* Pt$_3$Fe$_8$Ni (P2/m, monoclinic): PET-OMat-S (machine-learned potential) shear modulus (VRH average) 60.70 GPa, Young's modulus (Voigt–Reuss–Hill average) 158.7 GPa, Poisson's ratio (Voigt–Reuss–Hill average) 0.307, isotropic aggregate V$_P$ 4.316 km s⁻¹, aggregate shear-wave velocity V$_S$ 2.276 km s⁻¹, θ$_D$ from the mean sound velocity 323.2 K
* SnAl$_2$ZnN$_4$ (Pm, monoclinic), ordered, space group Pm, 46% unlike pairs: GGA-PBEsol volume 12 Å³ per atom
* Co$_2$ZrMg (Fm$\bar{3}$m, cubic), +3% (110) biaxial strain: EAM (force field) strain energy E$_s$ 17.46 meV atom⁻¹, half-trace of the in-plane stress tensor (compression negative) 5.382 GPa
* SnAlAg$_6$Mg$_8$ (I4/mmm, tetragonal): r²SCAN density of states N(E) averaged over approximately E$_F$ ± 0.4 eV 0.289 states/eV per atom
* Sn2SSe3 (C2/m), C2/m order with 46% unlike pairs: rVV10 largest normal-mode wavenumber at the simulation cell's Brillouin-zone center 328.5 cm^-1, energy relative to the Cm ordering with 50% unlike pairs 0.352 meV atom⁻¹
* Pd$_5$Pt$_4$ (I4/mmm, tetragonal), pressurized to 2 GPa: mTASK density of states N(E) averaged over approximately E$_F$ ± 0.2 eV 1.266 states/eV per atom
* Hg$_3$CoTi$_4$ (P4/mmm, tetragonal), with the lattice vectors of Ti$_4$CoZn$_3$: r²SCAN average nearest-neighbor distance ⟨d$_{NN}$⟩ 2.641 angstrom, average distance from the Hg site to its 14 nearest neighbors 2.890 angstrom
* NiCo$_3$ (R$\bar{3}$m, rhombohedral), +3% equibiaxial strain in (0001), other strain components zero: AM05 density of states N(E) averaged over approximately E$_F$ ± 0.2 eV 1.194 states/eV per atom, ⟨v$_F$⟩ 2.817 10⁵ m/s, spin polarisation near the Fermi level -73.07 %, maximum site-projected spin moment 1.654 μ_B, strain energy E$_s$ 33.90 meV atom⁻¹, half-trace of the in-plane stress tensor (compression negative) 16.03 GPa
* CuCoAs (F$\bar{4}$3m, cubic): optPBE-vdW bulk modulus B 127 GPa
* RhFeTaTi (F$\bar{4}$3m, cubic): MACE-MPA-0 (machine-learned potential) (remark: without LO-TO splitting) maximum zone-center phonon frequency (no LO-TO splitting) 217 cm^-1
* AlFeHf$_2$ (P4/mmm, tetragonal): GGA-PBEsol (remark: doubtful) c-axis lattice parameter 6.631 angstrom
* brownmillerite-type In$_2$Sr$_2$O$_5$, -0.8% (100) biaxial strain: PBE0 calculated minimum vertical band gap 2.986 eV
* Ga$_3$AlTe$_3$Se (Cm, monoclinic): PBE0 calculated minimum vertical band gap 2.141 eV
* Ta$_4$BaC$_6$ (P4/mmm, tetragonal), with the lattice vectors of BaTa$_4$O$_6$: r²SCAN average nearest-neighbor distance ⟨d$_{NN}$⟩ 2.096 angstrom, average distance from the C site to the atoms in its nearest-neighbour shell 2.066 angstrom
* RuSc$_4$ (I4/m, tetragonal), with the lattice vectors of Sc$_4$Co: r²SCAN density of states N(E) averaged over approximately E$_F$ ± 0.2 eV 1.000 states/eV per atom
* W$_3$MoCa$_6$O$_{18}$ (R3, rhombohedral): HSE06+BSE binding energy of the first direct exciton 1.941 eV, lowest bright exciton energy 3.685 eV, real part of the complex refractive index at 589 nm with excitonic effects 2.003
* CrB-type NbB (Cmcm), +0.75% biaxial strain in the (001) plane: r²SCAN reflectivity at 589 nm 52.85 %, index of refraction n for 589 nm light 3.178, 589 nm extinction coefficient 3.083, index of refraction n for 193 nm light 1.829, 193 nm extinction coefficient 2.257
* GeSbTe$_3$ (P2$_1$/m, monoclinic), strained +2.25% in shear between [010] and [100]: r2SCAN+rVV10 calculated VBM–CBM gap 0.0 eV
* Ti4RuFe3 (I4/mmm), -2.25% biaxial strain in the (001) plane, other dimensions held: BLYP density of states N(E) averaged over approximately E$_F$ ± 0.4 eV 0.487 states/eV per atom
* ErTeBr (Pmmn, orthorhombic), with the lattice vectors of ErSeBr: r2SCAN+D3(BJ) density of states N(E) averaged over approximately E$_F$ ± 0.2 eV 1.732 states/eV per atom, spin polarisation near the Fermi level -97.06 %, maximum site-projected spin moment 2.902 μ_B
* ordered Zr$_{0.75}$Ti$_{0.25}$S$_2$ (P$\bar{4}$3m, cubic): DFT-LDA (remark: doubtful) hole effective mass m$_h$* harmonically averaged over directions 0.798 m_0
* Y$_2$Sb (P4/nmm, tetragonal): HSE calculated VBM–CBM gap 0.0 eV
* AlZnY (P6$_3$/mmc, hexagonal), with the lattice vectors of YZnSn: r²SCAN calculated VBM–CBM gap 0.0 eV
* Cu$_5$Ir (R32, rhombohedral), -0.75% (10$\bar{1}$0) biaxial strain: GGA-PBEsol volume 12 Å³ per atom